Computed values

According to DFT (PBE), monoclinic NbHfYO6 (Pc, #7) has an energy of formation of -3.2 eV per atom.